{"compound": "zinc-blende SiC", "system": "biaxial ε∥ = -0.5%, (111) plane", "method": "DFT-PBEsol", "ΔE vs. the undeformed cell [meV atom⁻¹]": 1.062, "mean in-plane stress (negative in compression) [GPa]": -3.030}